Simulation summary

At the DD-r2SCAN level, Al on La's site in hexagonal La2O3 (P-3m1) (in its lowest form at each charge) (remark: not checked against measurements) shows a transition level ε(+/0) measured from the VBM of 1.24 eV, a pressure coefficient of ε(+1/0) − EV of -3 meV/GPa and a d[EC − ε(+1/0)]/dP of 6 meV/GPa.